Calculated properties

Rh thermal ALD process [RhCl(PF₃)₂]2/O₂ on Rh(100) (doses: 10 Pa for 2 s then 100 Pa for 10 s, with 5 s purges) was studied in a mean-field microkinetic model on RPBE//rev-vdW-DF2 (worse than guessing on published processes) (remark: this model missed its lab check; saturation is unsure, as dense layers rebuild the surface; unlimited, CVD-like growth from an endless supply of gas; the outcome rests on a by-product's vapour pressure, which is very unsure), where its net per-cycle Rh growth at 400 °C equals 6.0 atoms/nm².